GaSi$_3$C$_3$N (Cm)
functional: DFT (r2SCAN)
formation energy per atom: -0.4 eV per atom